Computed values

With HISS, we obtain for the (11-20) surface of YScCSe (R3m) (7.1 Å film) an electron affinity (EA) of 2.34 eV.
Calculations on Mg2GeSe4 (No. 121) with PBEsol yield a bulk modulus of 28 GPa.
Calculations on the point defect In(Mg) in CsMg4Bi3 (No. 123) (site fraction 1/16) with r2SCAN+rVV10+SOC (remark: doubtful: the k-mesh, or the interpolation on it, may be too coarse) yield a substitution energy of 1.01 eV.
Calculations on the neutral point defect V(Cd) (site 2 of 2) in Cd2Zn5S6Te (No. 160) (pure-element reservoirs, 42-atom supercell) with HSE06 (remark: doubtful: it includes the strain energy of another functional's geometry) yield a formation enthalpy of 4.10 eV.
With r²SCAN, we obtain for Cu2ZnSiS3Se(010) surface (No. 8) (3.7 Å thin film) a surface energy of 0.55 J/m2.
Calculations on ScRhPtSn (I-4m2) with PET-MAD-S 1.6 (machine-learned potential) yield a V/N of 16.9 Å^3/atom.
With HSE12, we obtain for YTaAl (No. 129) a calculated VBM–CBM gap of 0.00 eV.
With HISS, we obtain for a (100)-oriented film of Cd2HgTe3 (film thickness ca. 14 Å, Miller–Bravais indices {11-20} in the underlying hexagonal lattice) a calculated direct band gap of 2.059 eV.